HSE predicts that CsGdSiS4 (P212121) has a computed band gap of 3.89 eV.
r²SCAN gives Co2Ga2La7 (Cmmm, no. 65) a width of hyperbolic range of 0.00 eV and a mean interband ε2 from 800 to 2500 nm of 34.
r²SCAN gives Ba7Au2N2 (C2/m) a field gradient Vzz (N) of 0.84 ×10²¹ V/m², a field gradient's asymmetry (N) of 0.29, a quadrupole coupling size (N) of 0.417 MHz and a highest NQR line (N) of 0.343 MHz.
r²SCAN+rVV10 gives ordered Sn0.5Ge0.5As0.5P0.5 (P3m1, no. 156) a plasma frequency of 0.50 eV, a rms Fermi velocity of 3.08 ×10⁵ m/s, a resistivity times mean free path of 705 ×10⁻¹⁶ Ω m², a lowest plasma frequency of 0.46 eV, a highest plasma frequency of 0.52 eV and a resistivity times mean free path along best axis of 633 ×10⁻¹⁶ Ω m².
r²SCAN gives Au2Ba4O (P2_1/m, no. 11) (remark: elastically unstable) an elastic constant (C44) of 9.3 GPa, an elastic constant (C55) of 13.8 GPa, an elastic constant (C66) of -1.1 GPa, an elastic constant (C15) of -6.0 GPa, an elastic constant (C25) of -0.9 GPa and an elastic constant (C35) of 0.5 GPa.
r²SCAN predicts that AuHfPt (P4/nmm, no. 129) has a reflectance (450 nm) of 49 %, a reflectance (550 nm) of 43 %, a reflectance (633 nm) of 38 % and a reflectance (650 nm) of 38 %.
GW (G0W0@r²SCAN) gives K3V5O14 (P31m) a computed band gap of 3.80 eV.
r²SCAN gives ScMgRuPd (P4mm) a reflectance (450 nm) of 44 %, a reflectance (550 nm) of 52 %, a reflectance (633 nm) of 61 % and a reflectance (650 nm) of 63 %.
r²SCAN predicts that Ni8PtW2 (C2/m, no. 12) has a formation energy of -0.05 eV per atom.
r²SCAN gives FeLiRbSe2 (I-4m2, no. 119) an electron effective mass of 15.00 electron masses.
r²SCAN predicts that Ge2Ir2U (P4/nmm, no. 129) has a mean interband ε2 from 800 to 2500 nm of 37.
r²SCAN predicts that MnMoV6 (P4/mmm, no. 123) has a volume of 13.3 Å³ per atom.
r²SCAN+rVV10 gives Ag2Br3Na (I4/mmm, no. 139) a field gradient Vzz (Na) of 0.148 ×10²¹ V/m², a field gradient's asymmetry (Na) of 0.00, a quadrupole coupling size (Na) of 0.373 MHz, a highest NQR line (Na) of 0.186 MHz, a field gradient Vzz (Ag) of -0.42 ×10²¹ V/m² and a field gradient's asymmetry (Ag) of 0.00.
r²SCAN predicts that Tl2Ca4O6(CO3) (Imm2) has a formation energy of -2.22 eV per atom.
r²SCAN+rVV10 gives Ba2NSbZn (P2_1/m, no. 11) an elastic constant (C11) of 81.3 GPa, an elastic constant (C12) of 26.1 GPa, an elastic constant (C13) of 29.5 GPa, an elastic constant (C22) of 99.7 GPa, an elastic constant (C23) of 26.7 GPa and an elastic constant (C33) of 67.5 GPa.
r²SCAN predicts that Bi6O12Te (R-3, no. 148) has an electrons per atom (filled shells, Bi 6s) of 1.7, a band centre from the valence band top (filled shells, Bi 6s) of -7.94 eV, an electrons per atom (filled shells, Bi 6p) of 1.3, a band centre from the valence band top (filled shells, Bi 6p) of -3.46 eV, an electrons per atom (filled shells, Te 5s) of 0.7 and a band centre from the valence band top (filled shells, Te 5s) of -9.60 eV.